Simulation summary

Ta substituting for Ir at the Σ3 (111)[1-10] symmetric tilt grain boundary in CsCl-type IrAl, one solute atom per 0.62 nm² | DFT (PBEsol) (remark: not checked against measurements) | segregation energy at the most stable site, relative to a substitutional site in bulk IrAl (negative = favorable segregation) -1.27 eV